Calculated properties

* C8H12S4 [P-1], at 1.5 GPa: mBEEF (remark: doubtful) CBM effective mass 2.16 m_e
* Y2CoNi3Si4 [#115], biaxially strained by +1% in the (100) plane: PET-OMat-S (machine-learned potential) cell volume per atom 14.9 A^3/atom
* CaBiSe2Br [#12], biaxially strained by -0.75% in the (001) plane: DFT (PBEsol) CBM effective mass 0.27 m_e
* Sr3PbTi2O9 [#164], lattice parameters set to Sr3PbSn2O9 values: HSE06+BSE electron–hole binding energy of the lowest direct excitonic state 0.435 eV, reflectance at 589 nm 18.13 %, optical constant n at 589 nm 2.483
* YAgS2 [C2/m]: TASK computed energy gap 3.06 eV
* CaMgZn2Se4 [Imm2]: DFT-LDA (remark: doubtful: it includes the strain energy of another functional's geometry) energy relative to the ordered Amm2 structure 5.220 meV atom⁻¹
* NaHF2 [#166]: N12 bulk elastic modulus 36 GPa
* Cs2LiBiCl6 [#225]: MS1 computed direct gap E_g,dir 4.239 eV